First-principles data

Crystal	Symmetry	Functional	Alloy formation enthalpy from the I41/amd parent compounds HfSiO₄ and ZrSiO₄ [meV per atom]
ordered Hf₀.₅Zr₀.₅SiO₄	I-4m2, #119	LDA	0.222